| Formula | Space group | Case | Theory | Near-Fermi-level density of states (DOS, window half-width ≈ 0.4 eV) [states/eV per atom] |
|---|---|---|---|---|
| Al5Mo | P6322, hexagonal | Pb at the Al position (Pb_Al) (site 1 of 3), 1 out of 30 | r2SCAN | 0.197 |
| C2CrTi | R-3m, rhombohedral | - | LDA | 0.621 |